Simulation summary

a-InGaZnO<sub>4</sub> (low density, 5.53 g/cc), O atom (of a hydroxyl; neighbours Ga at 1.94 Å (which has 5 O), In at 2.22 Å (6 O), In at 2.53 Å (6 O); H at 0.999 Å; 1.0 Å from the defect) at interstitial H (charge -1; as a hydroxyl; nearest metals In at 2.5 Å, Ga at 2.6 Å, In at 2.8 Å, In at 2.8 Å and Zn at 2.9 Å) | r²SCAN (remark: not checked against measurements; a learned potential made the glass; it may ionize in a larger cell; metals trap two of the electrons, and in HSE06 such forms are almost never as stable as charge +1; without the cell's charged background, about 0.2 eV higher per unit of positive charge; with the core hole its sign may differ) | initial-state ΔBE(O 1s) vs. the O mean in the defect-free film: 1.07 eV | O 1s binding energy shift in the initial-state approximation, relative to the same atom without the defect: 1.37 eV